We ran HSE06+BSE on MgSeO4 [I-4] and found that its binding energy of the lowest zero-momentum exciton is 2.995 eV, its first bright exciton energy EX is 4.573 eV and its index of refraction at 589 nm (excitons included) is 1.576. When Ba2CuO2F [R-3m] is calculated with HSE06+BSE, the binding energy of the lowest zero-momentum exciton is 1.293 eV and the first bright exciton energy EX is 2.676 eV. We ran HSE06+BSE on O6V2Zn [Amm2] (at 4 GPa) and found that its binding energy of the lowest zero-momentum exciton is 1.225 eV and its first bright exciton energy EX is 2.292 eV. When O3S [P2_1/c] (biaxial ε∥ = +2%, (010) plane) is calculated with G0W0+BSE, the binding energy of the lowest zero-momentum exciton is 2.404 eV, the first bright exciton energy EX is 7.861 eV and the index of refraction at 589 nm (excitons included) is 1.580.